formula, case, method, remark, result
amorphous SiO2 with 4.1 OH per nm², "etch step (*O)SiF3 + CF4(g) → *OCF3 + SiF4(g) (CF4 breaking the last Si-O back bond; once the site has reacted with 2 HF), at the Si that starts bonded to F at 1.56, F at 1.57, F at 1.57 and O at 1.60 Å, whose 1.60 Å bond breaks, 1.45 nm² cell", HSE06-D3(BJ)//r²SCAN+rVV10 with a CCSD(T) cluster correction, "r2SCAN+rVV10 missed its lab check on barriers; one patch of a glass that a learned potential made; one site of one small amorphous model; the surface is metastable, as it has a lower form", "ΔE‡ relative to the adsorbed reactants 3.05 eV; transition-state energy relative to the separated reactants 2.87 eV; energy barrier for the back reaction from the adsorbed product complex 2.98 eV; overall activation energy (maximum energy rise from any state to any later state, desorption included) 3.05 eV"
clean Si(001)-(2×1) apart from the reaction site, "reaction SiH2CH3* → SiH2* + CH3* (decomposition of an adsorbed fragment; the group's CH3 moves to a surface Si atom that is bonded to its site, and its Si atom bonds to a surface Si atom that is bonded to its site) at neighbouring atoms of two dimers in one row (Si-SiH2CH3 and Si-H), 2.36 nm² cell", RPBE//r²SCAN+rVV10, r2SCAN+rVV10 missed its lab check on barriers; a bare dimer is flat rather than buckled in some state, reaction barrier 1.17 eV; activation energy for the back reaction 1.05 eV